Formula  Space group  Theory  Result
FeRhSi  P4/nmm  r²SCAN  electric field gradient Vzz at Fe 4.62 ×10²¹ V/m²; asymmetry parameter of the electric field gradient at Fe 0.00; electric field gradient Vzz at Rh -2.54 ×10²¹ V/m²; asymmetry parameter of the electric field gradient at Rh 0.00; electric field gradient Vzz at Si -1.58 ×10²¹ V/m²; asymmetry parameter of the electric field gradient at Si 0.00
MnFePtAl  F-43m  r²SCAN  Fermi-level density of states 0.38 per eV per atom